DFT results

orthorhombic LiZn [#65]; GGA-PBE; mean distance from Zn to its 12 nearest neighbours: 2.806 Å
monoclinic Ga2AlP2As [#8]; GGA-PBEsol; lattice constant a: 12.94 Å; lattice constant b: 3.906 Å; lattice constant c: 5.513 Å; density: 3.995 g/cm³; mean distance to the nearest neighbour: 2.371 Å; β of the conventional cell: 115.2 °
monoclinic Mg5Cd [#12], point defect Cd_{i}^{0}, 36-site supercell; GGA-PBE; density of states within about 0.4 eV of the Fermi level: 0.368 states/eV per atom
cubic disilver oxide; r²SCAN; lattice constant a: 4.754 Å; density: 7.163 g/cm³; mean distance to the nearest neighbour: 2.059 Å; shortest distance between two atoms: 2.059 Å [experiment: a = 4.69 Å (cuprite), density = 7.1 g/cm³ (293 to 298 K)]
Al2PAs [R3m], (11-20) surface, 7.9 Å film; HSE; electron affinity: 4.11 eV
c-boron monophosphide, (110) slab, 8.0 Å thick layer; revPBE; ionization potential: 5.61 eV
hexagonal ZnTe (zinc telluride) [#181]; HSE06@PBE; theoretical band gap: 1.28 eV [experiment: ZnTe (cubic, F-43m): band gap = 2.25 eV (300 K)]
rhombohedral ordered K0.5Na0.5I [#166], (11-20) slab, 4.7 Å thick layer; r²SCAN (remark: doubtful: it includes the strain energy of another functional's geometry); surface energy: 0.17 J/m²
monoclinic ordered MoTe1.5S0.5 [#8], 2D form, thickness 1 layer; HSE06@PBE; theoretical smallest direct gap: 1.581 eV
orthorhombic ordered W0.25Mo0.75 [#71], (010) slab, 6.7 Å thick layer; GGA-PBE (remark: doubtful: it includes the strain energy of another functional's geometry); surface energy: 3.14 J/m²
monoclinic ordered Hf0.5Ti0.5Si [#11], (010) slab, 3.7 Å thick layer; GGA-PBEsol; surface energy: 2.15 J/m²
Hg2ZnTe3 [Imm2], (010) surface, 20.6 Å film; HSE; electron affinity: 4.34 eV